compound  case  method  remark  result
AlI₂* → AlI* + I* on Cu(111)  -  rev-vdW-DF2  this method missed its lab check; the saddle has no imaginary mode on a rigid slab; the top lies below the separated reactants or products  ETS − EIS, with the adsorbed reactant as initial state -0.01 eV
amorphous-phase InGaZnO₄  In atom (bonded to 5 O; to 6 O without the defect; 2.47 Å from the defect) at an O vacancy (charge 0; the missing O was bonded to 3 In and 1 Zn; nearest metals Zn at 1.6 Å, In at 2.0 Å, In at 2.3 Å, In at 2.5 Å and Zn at 3.0 Å)  HSE06 on r2SCAN geometries  such values missed their lab check, which had only other elements; a learned potential made the glass  C_Q (e²qQ/h) of ¹¹⁵In 198 MHz